Simulation summary

compound  symmetry  functional  result
LiCaN  Pnma, orthorhombic  evGW0  calculated band gap 2.8 eV
NdAlGe  I4<sub>1</sub>md, tetragonal  r2SCAN  shear modulus 57 GPa; Young's modulus 139 GPa